Compound & Space group & Case & Theory & Result \\
\hline
Ti3CN2 & Cmmm & (010) surface, 19.1 Å film & r²SCAN & DOS within ~0.2 eV of E$_F$ 0.341 states/eV per atom \\
half-Heusler LiInSn & F-43m & Pb substituting for In, 1 in 8 & LAK & DOS within ~0.4 eV of E$_F$ 0.151 states/eV per atom \\